GGA-PBE predicts that a freestanding sheet of Bi6SSe3Te5 (remark: doubtful) has a conduction band minimum below the vacuum level of 4.98 eV.